Relaxed structures from a DFT study of interstitial H next to interstitial H in ZnS (F-43m)

They can include metastable forms, forms that only their symmetry keeps from distorting, and reference structures, such as a clean host or a free molecule. Many lattices were held, and may come from another functional. Learned potentials proposed many of the starting structures, and made any amorphous part.

A supercell with the defect (2 H, 108 S and 108 Zn atoms), relaxed in r2SCAN:
218
Lattice="0 16.1704 0 -16.1704 0 0 0 0 16.1704" pbc="T T T"
Zn -10.782 5.392 -0.001
Zn 0 5.389 0
Zn -13.476 8.085 -0.001
Zn -8.086 8.087 -0.001
Zn -10.78 10.78 -0.001
Zn 0.001 10.778 -0.001
Zn -13.474 13.473 -0.001
Zn -8.085 13.476 0.001
S -14.815 1.347 1.341
S -9.44 1.348 1.341
S -4.043 1.348 1.304
S -12.128 4.045 1.346
S -1.345 4.039 1.345
S -6.758 4.061 1.327
S -14.823 6.739 1.346
S -9.437 6.742 1.345
S -4.042 6.74 1.345
S -12.128 9.433 1.346
S -6.738 9.432 1.347
S -1.347 9.433 1.347
S -14.819 12.123 1.345
S -9.433 12.127 1.346
S -4.043 12.125 1.344
S -12.128 14.821 1.346
S -6.74 14.826 1.346
S -1.327 14.804 1.326
Zn -13.474 -0.001 2.694
Zn -16.153 2.699 2.691
Zn -10.783 2.696 2.694
Zn -5.431 2.71 2.654
Zn -13.472 5.395 2.693
Zn -8.096 5.4 2.699
Zn -2.69 5.395 2.689
Zn -10.782 8.088 2.695
Zn -5.39 8.084 2.695
Zn 0.002 8.087 2.694
Zn -13.474 10.777 2.695
Zn -8.087 10.778 2.694
Zn -2.695 10.781 2.695
Zn -16.159 13.465 2.699
Zn -10.785 13.47 2.693
Zn -5.396 13.47 2.69
Zn -8.104 16.166 2.692
Zn -2.655 16.155 2.653
H -4.035 0.977 4.043
S -12.128 1.348 4.043
S -6.781 1.348 4.042
S -1.305 1.347 4.042
H -4.052 1.718 4.049
S -14.815 4.049 4.043
S -9.441 4.049 4.042
S -4.043 4.069 4.042
S -12.128 6.742 4.043
S -6.741 6.74 4.043
S -1.345 6.74 4.042
S -14.822 9.433 4.043
S -9.434 9.433 4.043
S -4.043 9.433 4.042
S -12.128 12.123 4.043
S -6.741 12.125 4.042
S -1.345 12.126 4.043
S -14.815 14.816 4.042
S -9.441 14.817 4.043
S -4.042 14.797 4.042
Zn -10.783 -0.001 5.391
Zn -13.474 2.696 5.391
Zn -8.104 2.699 5.394
Zn -2.655 2.71 5.43
Zn -16.16 5.4 5.386
Zn -10.784 5.395 5.392
Zn -5.396 5.395 5.396
Zn -13.474 8.088 5.391
Zn -8.087 8.086 5.392
Zn -2.695 8.084 5.39
Zn -10.782 10.777 5.391
Zn -5.391 10.781 5.39
Zn 0.001 10.779 5.391
Zn -13.472 13.47 5.392
Zn -8.097 13.465 5.386
Zn -2.69 13.471 5.395
Zn -16.152 16.166 5.393
Zn -5.43 16.156 5.43
S -14.815 1.348 6.744
S -9.44 1.347 6.744
S -12.128 4.045 6.739
S -6.74 4.04 6.74
S -14.819 6.742 6.74
S -9.433 6.739 6.739
S -4.043 6.74 6.74
S -12.128 9.433 6.739
S -6.738 9.433 6.738
S -1.348 9.432 6.737
S -14.823 12.127 6.739
S -9.437 12.123 6.74
S -4.042 12.126 6.74
S -12.128 14.821 6.739
S -1.346 14.826 6.739
S -4.043 1.348 6.781
S -1.327 4.061 6.758
S -6.758 14.805 6.758
Zn -8.098 0.004 8.098
Zn -16.158 2.691 8.098
Zn -10.784 2.697 8.09
Zn -5.394 2.699 8.104
Zn -13.474 5.392 8.086
Zn -8.085 5.389 8.085
Zn -2.699 5.4 8.096
Zn -10.781 8.085 8.086
Zn -5.392 8.087 8.087
Zn 0 8.087 8.086
Zn -13.476 10.78 8.086
Zn -8.086 10.778 8.086
Zn -2.694 10.779 8.086
Zn -10.782 13.473 8.087
Zn -5.387 13.465 8.096
Zn -0.001 13.476 8.085
Zn -13.472 16.168 8.09
Zn -2.692 16.166 8.104
S -12.128 1.347 9.436
S -6.744 1.347 9.44
S -1.341 1.348 9.44
S -14.818 4.046 9.438
S -9.434 4.044 9.434
S -4.042 4.049 9.44
S -12.127 6.739 9.434
S -6.739 6.739 9.433
S -1.345 6.742 9.436
S -14.822 9.433 9.433
S -9.434 9.433 9.433
S -4.043 9.433 9.433
S -12.128 12.126 9.433
S -6.74 12.123 9.436
S -1.346 12.127 9.432
S -14.822 14.821 9.434
S -9.438 14.819 9.438
S -4.043 14.816 9.44
Zn -10.783 -0.001 10.783
Zn -5.391 -0.001 10.782
Zn -13.473 2.696 10.783
Zn -8.09 2.697 10.784
Zn -2.694 2.696 10.782
Zn -10.781 5.392 10.78
Zn -5.392 5.395 10.784
Zn 0.001 5.392 10.782
Zn -13.475 8.086 10.781
Zn -8.087 8.085 10.78
Zn -2.695 8.088 10.781
Zn -10.781 10.779 10.781
Zn -5.391 10.777 10.781
Zn 0.001 10.78 10.78
Zn -13.476 13.473 10.78
Zn -8.087 13.473 10.782
Zn -2.693 13.47 10.784
Zn -16.166 16.168 10.784
S -14.819 1.347 12.128
S -9.436 1.347 12.128
S -4.043 1.347 12.127
S -12.128 4.045 12.127
S -6.739 4.045 12.127
S -1.346 4.045 12.128
S -14.822 6.739 12.128
S -9.434 6.739 12.127
S -4.042 6.742 12.128
S -12.128 9.433 12.128
S -6.739 9.433 12.128
S -1.346 9.433 12.127
S -14.822 12.126 12.127
S -9.434 12.126 12.128
S -4.043 12.123 12.128
S -12.128 14.82 12.128
S -6.739 14.821 12.128
S -1.346 14.821 12.127
Zn -13.473 -0.001 13.472
Zn -2.694 -0.001 13.473
Zn -16.166 2.697 13.471
Zn -10.783 2.696 13.473
Zn -5.391 2.696 13.473
Zn -13.475 5.391 13.475
Zn -8.087 5.392 13.474
Zn -2.693 5.395 13.471
Zn -10.781 8.086 13.475
Zn -5.391 8.088 13.474
Zn 0.001 8.085 13.475
Zn -13.475 10.779 13.475
Zn -8.086 10.78 13.476
Zn -2.695 10.777 13.474
Zn -10.781 13.473 13.475
Zn -5.392 13.47 13.472
Zn 0.001 13.473 13.474
Zn -8.09 16.168 13.472
S -12.128 1.347 14.819
S -6.744 1.348 14.815
S -1.341 1.347 14.815
S -14.822 4.044 14.822
S -9.438 4.046 14.817
S -4.043 4.049 14.815
S -12.128 6.739 14.822
S -6.74 6.742 14.819
S -1.346 6.739 14.823
S -14.822 9.432 14.822
S -9.433 9.433 14.822
S -4.043 9.433 14.822
S -12.127 12.126 14.822
S -6.739 12.127 14.823
S -1.345 12.123 14.819
S -14.817 14.819 14.817
S -9.434 14.821 14.822
S -4.042 14.817 14.815
Zn -16.157 0.004 16.157
Zn -13.471 2.697 16.166
Zn -8.098 2.691 16.157
Zn -2.692 2.699 16.152
Zn -5.386 5.4 16.159
Zn -2.694 8.087 16.169
Zn -5.392 10.778 16.169
Zn -2.699 13.465 16.159
Zn -10.784 16.168 16.166
Zn -5.394 16.166 16.153
